Task: estimate the PBEsol result for Ag3TaS2Te2 (C2).
Answer: average Ta-site bond length (4 nearest neighbors) 2.456 angstrom

Q: What does r2SCAN give for C4GeSi4Ta (No. 8)?
A: The average Ta-site bond length (4 nearest neighbors) is 2.150 angstrom.